{"compound": "additional B atom in a-Ta4N5", "system": "averaged over cells, highest saddle of the easiest percolating path", "method": "r²SCAN", "remark": "a learned potential made the glass", "distance from B to the nearest host atom [Å]": 1.44, "coordination number of B": 5.7}